Simulation summary

When a Nb substitutional on Hf in baddeleyite-type HfO$_{2}$ (charge 0, spin 1/2, about C1 symmetry, nucleus: O with 1 Nb at 2.04 Å and 2 Hf at 2.04 to 2.14 Å, 2.04 Å from the atom with the most spin) is calculated with HSE06, the ¹⁷O HFC principal value A$_{ii}$ (lowest in magnitude) is -5.54 MHz, the ¹⁷O principal hyperfine coupling constant (middle by magnitude) is 6.14 MHz, the ¹⁷O A-tensor eigenvalue of largest magnitude is 6.78 MHz and the core spin-polarisation contribution to A$_{iso}$(¹⁷O) is 1.41 MHz.